Calculations on BaYCuTeSe2 in Cmcm with r²SCAN + spin-orbit coupling (remark: The undoped crystal's own electrons and holes change the coefficient by 10 μV/K or more up to 10¹⁸ per cm³ at 900 K, and the second set's often at heavier doping and lower temperature too. Those values hang on the gap, and on giving electrons and holes the same relaxation time. r2SCAN usually makes a gap too narrow. HSE06 gives these bands a gap of 1.32 eV) yield a undoped Seebeck coefficient (600 K) of -13 μV/K and a undoped Seebeck coefficient (900 K) of -59 μV/K. Calculations on Al3FeSr2O8 in P21, #4 (for T = 600 K) with r²SCAN+U yield a median free path (heat carriers) of 13 nm, a median speed (heat carriers) of 2.9 km/s and a median lifetime (heat carriers) of 4.0 ps.